Q: What does DFT (PBEsol) give for rutile TiO2 with 2 Y_Ti and 1 V_O per 8-f.u. cell (most stable structure found, monoclinic Cm, (110) film epitaxially constrained to IrO2, axes referred to ideal rutile with a ≤ b) (remark: not checked against measurements; the rutile cell may be better seen as another phase, as it has trigonal-prismatic sites; the rutile cell is partly reconstructed; for one orientation of the dopants)?
A: The V/f.u. is 34.07 Å³ and the maximum deviation from 90° of the angles between lattice vectors is 10.8 deg.